Calculated properties

| Formula | Space group | Method | Result |
|---|---|---|---|
| AcHgH2F8 | P-1 | r2SCAN shifted to the HSE06 gap | calculated optical absorption onset relative to Eg 0.12 eV; lowest photon energy with direct absorption coefficient α_dir ≥ 10 μm⁻¹ 2.18 eV; linear absorption coefficient (direct transitions, 589 nm) 0.00 per μm; ideal PCE at 0.5 μm absorber thickness (direct transitions only) 16.6 % |
| orthorhombic inverse perovskite Ca3GeO | Pnma | r²SCAN | average Bader charge of Ca 1.37 e; average Bader charge of Ge -2.54 e; average Bader charge of O -1.56 e |